Formula, Symmetry, Functional, Result
MgO3Zr, R3c, r2SCAN shifted to the HSE06 gap, n⊥c (λ = 589 nm) 1.99; c-axis refractive index at 589 nm 1.93
LaNa3Np2Se6, C2/m, r2SCAN+rVV10, hole effective mass along the a axis 0.85 m0; hole eff. mass (b direction) 0.87 m0; out-of-plane hole effective mass (⊥ ab) 11 m0
PdTi2Zn3, Cmmm, DFT (r2SCAN), saturation magnetisation μ_0M_s 0.17 T; spin polarization at EF 1 %
Hf3Au5, P4/mmm, DFT (r2SCAN), average Bader volume per Hf atom 13.5 Å^3; average Bader volume per Au atom 21.7 Å^3
GdRbS2, R-3m, r2SCAN+rVV10, number of electrons in occupied 4p states per Rb atom 6.0; VBM-referenced center of mass of the occupied Rb 4p partial DOS -10.05 eV; number of electrons in occupied 5d states per Gd atom 1.8; number of electrons in occupied 4f states per Gd atom 7.1; VBM-referenced center of mass of the occupied Gd 4f partial DOS -3.75 eV; number of electrons in occupied 3p states per S atom 4.9
InMnO6W, P4_2nm, r2SCAN+U shifted to the HSE06 gap, theoretical energy difference ΔE (absorption onset minus band gap) 0.06 eV; photon energy at which the direct absorption coefficient reaches 10 μm⁻¹ 2.59 eV; direct optical absorption coefficient α at λ = 589 nm 0.00 per μm; ideal solar cell efficiency for a 0.5 μm thick absorber with direct absorption only 12.8 %
Hf2N3Na, Cmcm, r2SCAN + spin-orbit coupling, valence-band spin-splitting energy 0.00 meV; linear spin-splitting coefficient for holes 0.00 eV Å; SOC-induced conduction-band spin splitting 0.00 meV; spin-splitting coefficient α for conduction electrons 0.00 eV Å
CeOsSi3, I4mm, DFT (r2SCAN), net spin moment 0.00 μB per atom
BiF6K, P4_2/mcm, DFT (r2SCAN), ∂Eg/∂p 6.4 meV/GPa; theoretical band gap volume deformation potential -0.13 eV; theoretical V(∂Eg^dir/∂V) -0.13 eV; bulk modulus B 20.4 GPa
CuFrSe3U, Cmcm, hybrid DFT (HSE06), theoretical lowest direct bandgap 2.22 eV
CoF2O3W, Cmcm, r2SCAN+U, electric field gradient Vzz at F -7.15 ×10²¹ V/m²; F quadrupolar asymmetry parameter ηQ 0.59
CoNi8Rh4, C2/m, DFT (r2SCAN), volume per atom 11.8 Å³ per atom